{"formula": "amorphous multicomponent oxide with In, Ga and Zn cations in a mole ratio of 5:1:6", "case": "In atom (bonded to 5 O at 2.09 to 2.20 Å), defect-free, melt-quenched sample 1", "xc": "DFT-r2SCAN", "remark": "such values missed their lab check, which had only other elements; a learned potential made the glass", "¹¹⁵In NQCC (C_Q) [MHz]": 369, "EFG asymmetry parameter η": 0.28}
{"formula": "non-crystalline In-Ga oxide of metal composition In:Ga = 3:1", "case": "In atom (bonded to 4 O at 2.01 to 2.18 Å), defect-free, melt-quenched sample 2", "xc": "HSE06 on r2SCAN geometries", "remark": "such values missed their lab check, which had only other elements; a learned potential made the glass", "¹¹⁵In NQCC (C_Q) [MHz]": -345}
{"formula": "amorphous multicomponent oxide with In, Ga and Zn cations in a mole ratio of 4:1:1", "case": "In atom (bonded to 5 O; to 6 O without the defect; 2.53 Å from the defect) at an O vacancy (charge +2; the missing O was bonded to 2 In, 1 Ga and 1 Zn; nearest metals Ga at 2.3 Å, In at 2.3 Å, In at 2.5 Å, Zn at 2.7 Å and In at 3.6 Å)", "xc": "LAK on r2SCAN geometries", "remark": "such values missed their lab check, which had only other elements; a learned potential made the glass; includes a lasting rearrangement of the glass", "¹¹⁵In NQCC (C_Q) [MHz]": 169}
{"formula": "amorphous multicomponent oxide with In, Ga and Zn cations in a mole ratio of 4:2:3", "case": "In atom (bonded to 5 O; to 6 O without the defect; 3.65 Å from the defect) at interstitial H (charge +1; as a hydroxyl; nearest metals Zn at 2.2 Å, Zn at 2.6 Å, In at 2.6 Å, In at 2.7 Å and In at 2.8 Å)", "xc": "LAK on r2SCAN geometries", "remark": "such values missed their lab check, which had only other elements; a learned potential made the glass; the sign means little, as η is near 1", "¹¹⁵In NQCC (C_Q) [MHz]": -234}
{"formula": "amorphous multicomponent oxide with In, Ga and Zn cations in a mole ratio of 1:3:2", "case": "In atom (bonded to 5 O; to 6 O without the defect; 2.42 Å from the defect) at an O vacancy (charge 0; the missing O was bonded to 1 In, 1 Ga and 1 Zn; nearest metals Ga at 1.4 Å, Zn at 1.6 Å, In at 2.4 Å, Ga at 3.1 Å and In at 3.4 Å)", "xc": "HSE06 on r2SCAN geometries", "remark": "such values missed their lab check, which had only other elements; a learned potential made the glass", "¹¹⁵In NQCC (C_Q) [MHz]": -267}
{"formula": "amorphous InGaZnO4 of low density (4.75 g/cm³)", "case": "In atom (bonded to 4 O; to 5 O without the defect; 2.16 Å from the defect) at an O vacancy (charge 0; the missing O was bonded to 3 In and 1 Ga; nearest metals In at 1.6 Å, In at 2.2 Å, In at 2.5 Å, Ga at 2.6 Å and Zn at 3.4 Å)", "xc": "HSE06 on r2SCAN geometries", "remark": "such values missed their lab check, which had only other elements; a learned potential made the glass", "¹¹⁵In NQCC (C_Q) [MHz]": -168}
{"formula": "amorphous multicomponent oxide with In, Ga and Zn cations in a mole ratio of 2:2:1", "case": "In atom (bonded to 5 O at 2.09 to 2.21 Å), defect-free, melt-quenched sample 2", "xc": "HSE06 on r2SCAN geometries", "remark": "such values missed their lab check, which had only other elements; a learned potential made the glass", "¹¹⁵In NQCC (C_Q) [MHz]": -169}
{"formula": "amorphous multicomponent oxide with In, Ga and Zn cations in a mole ratio of 5:1:3", "case": "In atom (bonded to 6 O at 2.09 to 2.23 Å), defect-free, melt-quenched sample 3", "xc": "HSE06 on r2SCAN geometries", "remark": "such values missed their lab check, which had only other elements; a learned potential made the glass", "¹¹⁵In NQCC (C_Q) [MHz]": 161}
{"formula": "amorphous multicomponent oxide with In, Ga and Zn cations in a mole ratio of 3:1:2", "case": "In atom (bonded to 5 O; to 6 O without the defect; 2.47 Å from the defect) at an O vacancy holding one H (charge +1; as H on metal; the missing O was bonded to 3 In and 1 Zn; nearest metals Zn at 2.0 Å, In at 2.2 Å, In at 2.5 Å, In at 2.5 Å and In at 3.6 Å)", "xc": "LAK on r2SCAN geometries", "remark": "such values missed their lab check, which had only other elements; a learned potential made the glass", "¹¹⁵In NQCC (C_Q) [MHz]": -161}
{"formula": "amorphous In-Ga-Zn oxide (In:Ga:Zn = 3:1:1)", "case": "In atom (bonded to 6 O at 2.17 to 2.30 Å), defect-free, quenched sample 2", "xc": "r2SCAN with semicore states", "remark": "such values missed their lab check, which had only other elements; a learned potential made the glass; the sign means little, as η is near 1", "¹¹⁵In NQCC (C_Q) [MHz]": 119}
{"formula": "non-crystalline In-Zn oxide of metal composition In:Zn = 1:1", "case": "In atom (bonded to 6 O; 3.43 Å from the defect) at an O vacancy (charge +2; the missing O was bonded to 3 In; nearest metals In at 1.9 Å, In at 2.1 Å, In at 2.6 Å, Zn at 2.9 Å and Zn at 3.3 Å)", "xc": "DFT-r2SCAN", "remark": "such values missed their lab check, which had only other elements; a learned potential made the glass", "¹¹⁵In NQCC (C_Q) [MHz]": 192, "EFG asymmetry parameter η": 0.34}
{"formula": "amorphous In-Ga-Zn oxide (In:Ga:Zn = 2:1:2)", "case": "In atom (bonded to 5 O at 2.05 to 2.26 Å), defect-free, quenched sample 1", "xc": "r2SCAN with semicore states", "remark": "such values missed their lab check, which had only other elements; a learned potential made the glass", "¹¹⁵In NQCC (C_Q) [MHz]": -268}